Simulation summary

HSE06 ΔSCF on r²SCAN+rVV10 geometries run on β-Si3N4(0001) surface with 6.0 NH2 and 6.0 NH groups per nm², Si atom (in a molecule with no bond to the surface; bonded to H and 3 N) of intact adsorbed SiH(NMe2)3, at a coverage of 0.67/nm² (remark: its lab check passed, but had no case like this) finished: binding energy Eb of the silicon 2p3/2 level with respect to the vacuum level of the surface without adsorbates (calibrated to one measured line) = 105.76 eV, XPS chemical shift of Si 2p3/2 from the substrate component = 1.09 eV
r²SCAN+rVV10 run on OH-terminated α-cristobalite SiO2(101), 4.9 single SiOH/nm², reaction O-AlMeCl* + OH → O-AlCl(OH)* + Me (ligand's substitution by a radical; following O-H* + AlMe2Cl → O-AlMeCl* + CH4; the grafted Al is bonded to one O and one OH of the surface), 1.63 nm² surface cell (remark: the saddle may be that of another motion) finished: net charge of the reacting Al atom from Bader analysis of the transition state = 2.53 e, net charge of the reacting C atom from Bader analysis of the transition state = -0.31 e, net charge of the reacting O atom from Bader analysis of the transition state = -1.31 e
DD-PBE0 on HSE06 geometries run on β-Ga2O3 (C2/m), F on O's site next to Li on Ga's site, charge 0, spin 1/2, on the Ga site with 4 O at a mean 1.84 Å and the O site with 3 Ga at a mean 1.91 Å, about C1 symmetry, nucleus: Ga with 4 O at 1.83 to 1.86 Å, 3.33 Å from the atom with the most spin finished: ⁶⁹Ga quadrupolar coupling constant CQ = 16.0 MHz, Voronoi atomic spin population ρ = -0.002 electrons
HISS run on near-interface C dangling bond (Si3 backbonds) + NH2, SiO2 on polar 4H-SiC, 1.0 Å from the SiO2/4H-SiC(000-1) C-face interface (interface 2), on the 4H-SiC side (remark: one site in one model; one charge is only metastable; a lower structure may be missing; the defect moves or rebonds away from this site; its depth differs with its charge; the same calculation in HSE06 missed its lab check) finished: thermodynamic transition level ε(+2/+1) relative to the 4H-SiC valence band maximum = -0.29 eV
DFT-HSE06 run on MgO (No. 225), point defect Rh(Mg), most stable geometry for each charge state (remark: not checked against measurements) finished: Ω_rel for q = +1 with EF at the valence-band maximum = 0.6 Å3, relaxation volume for q = +1, EF at the CBM = 11.0 Å3, change in formation energy per unit tensile biaxial strain in the (001) plane for charge state +1 with the Fermi level at the valence band maximum = -9 meV/%, formation energy strain slope, uniaxial tension ∥ [110], q = +1, EF − E_VBM = 0 = -4 meV/%
DFT-HSE06 run on m-HfO2, S(O)–La(Hf) pair, charge 0, spin 1/2, on the O site with 3 Hf at a mean 2.08 Å, about C1 symmetry, nucleus: Hf with 6 O at 2.05 to 2.20 Å and 1 S at 2.49 Å, 2.49 Å from the atom with the most spin (remark: this charge is never the stable one; the isotropic part lacks core polarization) finished: hafnium-177 hyperfine interaction tensor eigenvalue closest to zero = -10.7 MHz, principal component of A(¹⁷⁷Hf) with the second-largest magnitude = -11.7 MHz, principal component of A(¹⁷⁷Hf) with the largest absolute value = -13.1 MHz
r²SCAN on HSE06 geometries run on rutile (TiO2), point defect Pd(Ti), charge +1, spin 1/2, about C1 symmetry, nucleus: Ti with 6 O at 1.89 to 2.04 Å, 4.57 Å from the atom with the most spin (remark: a lower, rearranged state exists) finished: Voronoi atomic spin population ρ = -0.001 electrons
r²SCAN on r²SCAN+rVV10 geometries run on bare monoclinic ZrO2(-111), F atom (bonded to Xe) of intact adsorbed XeF2, coverage 0.75 per nm² (remark: at best metastable, as a reacted form is lower) finished: ground-state QTAIM charge of F = -0.56 e